First-principles data

Formula & Space group & Case & Functional & Remark & Hole effective mass (harmonic mean over directions) [m0] \\
\hline
Ge₂CO₆ & C222 & in the unit cell of Si₂CO₆ & mBJ & doubtful & 3.958 \\